PBEsol ΔSCF on r2SCAN geometries predicts that the B_N-Si_B associate in h-boron nitride (space group P6_3/mmc) (at the measured lattice, charge -1, atom: B with 2 B at 1.60 Å and 1 Si at 1.75 Å, part of the defect) (remark: such values missed their lab check, which had only other elements) has a core-level B 1s binding-energy shift (relative to the perfect crystal) of -5.85 eV.